* ilmenite-type CuVO3 [R-3], gap: HSE06, wavelength: 589, thickness: 500: r²SCAN theoretical Kane energy parameter of the lowest vertical band-to-band transition 0.07 eV
* K2Sb2B2O7 [P-3m1, No. 164], gap: HSE06, wavelength: 589, thickness: 500: r2SCAN+rVV10 theoretical Kane energy parameter of the lowest vertical band-to-band transition 0.40 eV
* K2Te3 (potassium tritelluride) [Immm, No. 71], gap: HSE06, wavelength: 589, thickness: 500: r²SCAN theoretical Kane energy parameter of the lowest vertical band-to-band transition 0.00 eV
* BiMg2CsH2 [P-3m1, No. 164]: r2SCAN+rVV10 theoretical Kane energy parameter of the lowest vertical band-to-band transition 12.20 eV, theoretical energy of the absorption threshold above the fundamental gap 0.15 eV
* K2Ti2O5 (potassium dititanate) [C2/m, No. 12]: r²SCAN theoretical Kane energy parameter of the lowest vertical band-to-band transition 0.36 eV
* CaZnTi2O6 [P42mc]: r²SCAN theoretical Kane energy parameter of the lowest vertical band-to-band transition 0.00 eV
* ZrCuNaSe3 [Pnma, No. 62]: r²SCAN theoretical Kane energy parameter of the lowest vertical band-to-band transition 0.00 eV
* SbSI (antimony sulfoiodide) [P3m1, No. 156]: r2SCAN+rVV10 theoretical Kane energy parameter of the lowest vertical band-to-band transition 1.93 eV, theoretical energy of the absorption threshold above the fundamental gap 0.01 eV
* HgWO4 [C2/c]: r²SCAN theoretical Kane energy parameter of the lowest vertical band-to-band transition 0.27 eV
* BiSBr (bismuth sulfobromide) [P3m1, No. 156]: r2SCAN+rVV10 theoretical Kane energy parameter of the lowest vertical band-to-band transition 0.51 eV, theoretical energy of the absorption threshold above the fundamental gap 0.10 eV
* K3Ag3N2 [R-3m]: r²SCAN theoretical Kane energy parameter of the lowest vertical band-to-band transition 1.71 eV
* CdLi4P2 [R3m, No. 160]: r2SCAN+rVV10 theoretical Kane energy parameter of the lowest vertical band-to-band transition 4.73 eV, theoretical energy of the absorption threshold above the fundamental gap 0.08 eV
* RbICl [I4/mmm], gap: HSE06, wavelength: 589, thickness: 500: r2SCAN+rVV10 theoretical Kane energy parameter of the lowest vertical band-to-band transition 0.01 eV
* wolframite-type magnesium tungstate: r²SCAN theoretical Kane energy parameter of the lowest vertical band-to-band transition 1.16 eV
* UCaBa2O6 [Fm-3m, No. 225]: r²SCAN theoretical Kane energy parameter of the lowest vertical band-to-band transition 0.00 eV
* ZnCa2N2 [I4/mmm, No. 139]: r²SCAN theoretical Kane energy parameter of the lowest vertical band-to-band transition 0.00 eV
* ZrHfO2Se2 [R3, No. 146]: r²SCAN theoretical Kane energy parameter of the lowest vertical band-to-band transition 0.03 eV
* Ti3Ba8SiS16 [Pm, No. 6]: r²SCAN theoretical Kane energy parameter of the lowest vertical band-to-band transition 0.04 eV
* CdAs2O6 (cadmium metaarsenate) [P-31m, No. 162]: r²SCAN theoretical Kane energy parameter of the lowest vertical band-to-band transition 0.73 eV
* GaSbO4 (gallium antimonate) [P2_12_12, No. 18], gap: HSE06, wavelength: 532, thickness: 500: r²SCAN theoretical Kane energy parameter of the lowest vertical band-to-band transition 0.97 eV
* Sn4Hg6Na3F23 [P1, No. 1]: r²SCAN theoretical Kane energy parameter of the lowest vertical band-to-band transition 1.48 eV
* LaSi2P6 [Cmc21]: r2SCAN+rVV10 theoretical Kane energy parameter of the lowest vertical band-to-band transition 0.17 eV
* Cd2B5O9I·H2O [P1, No. 1], gap: HSE06, wavelength: 532, thickness: 500: PBEsol theoretical Kane energy parameter of the lowest vertical band-to-band transition 0.75 eV
* CuNaCO3 [P2_1/m, No. 11], gap: HSE06, wavelength: 589, thickness: 500: r²SCAN theoretical Kane energy parameter of the lowest vertical band-to-band transition 0.00 eV
* K2TeI6 (potassium hexaiodotellurate) [P2_1/c, No. 14]: r2SCAN+rVV10 theoretical Kane energy parameter of the lowest vertical band-to-band transition 0.14 eV
* Na2CsAs [Fm-3m, No. 225]: r2SCAN+rVV10 theoretical Kane energy parameter of the lowest vertical band-to-band transition 8.02 eV, theoretical energy of the absorption threshold above the fundamental gap 0.05 eV
* SbTeI (antimony telluroiodide) [C2/m, No. 12]: r²SCAN theoretical Kane energy parameter of the lowest vertical band-to-band transition 1.23 eV
* ZnKP [P6_3/mmc, No. 194]: r2SCAN+rVV10 theoretical Kane energy parameter of the lowest vertical band-to-band transition 4.65 eV
* RaGe2Br6 [Cmmm, No. 65]: r2SCAN+rVV10 theoretical Kane energy parameter of the lowest vertical band-to-band transition 4.06 eV, theoretical energy of the absorption threshold above the fundamental gap 0.13 eV
* ScHg4F5 [Cmmm, No. 65]: r²SCAN theoretical Kane energy parameter of the lowest vertical band-to-band transition 2.49 eV
* WO2Br2 [Cc]: r2SCAN+D4 theoretical Kane energy parameter of the lowest vertical band-to-band transition 0.03 eV
* La2O2S [Amm2]: r²SCAN theoretical Kane energy parameter of the lowest vertical band-to-band transition 0.11 eV